## body-centered cubic gold
r2SCAN results
formation enthalpy: 0.0 eV/atom